Simulation summary

Ge (germanium), complex formed by a F interstitial defect and a substitutional Si impurity, at the measured lattice, charge +1, C1 symmetry, local vibrational mode: the 4th highest of 4 by r²SCAN → change in harmonic wavenumber when the defect's silicon-28 atom is replaced by silicon-30 -5.0 cm⁻¹